Simulation summary

Au5In6Se12I (space group Fmm2, no. 42) / HSEsol / theoretical energy gap 1.98 eV
Fe6Al2C (space group Fm-3m, no. 225), (100) slab / r2SCAN meta-GGA / surface formation energy 2.06 J m-2
ThScCu4 (space group F-43m, no. 216), (110) slab / r2SCAN meta-GGA / surface formation energy 1.42 J m-2
SrCa3Cd2O6 (space group C2/m, no. 12) / r2SCAN meta-GGA / magnetic moment per atom 0.00 μB per atom